compound & system & theory & remark & result \\
\hline
yttrium aluminum garnet (YAG) & $\mathrm{Ca_{Al}}$, substitutional site 16a, coordination number 6 with O ligands, mean bond length at the site 1.92 Å & r²SCAN & - & number of unpaired electrons in the +1 charge state 0.0; number of unpaired electrons in the 0 charge state 1; number of unpaired electrons in the -1 charge state 0.0 \\
zinc-blende ZnS & $\mathrm{C_{S}}$ & r²SCAN & the spin is unsure & number of unpaired electrons in the +4 charge state 0.0; number of unpaired electrons in the +3 charge state 1; number of unpaired electrons in the +2 charge state 2; number of unpaired electrons in the 0 charge state 2; number of unpaired electrons in the -1 charge state 1; number of unpaired electrons in the -2 charge state 0.0 \\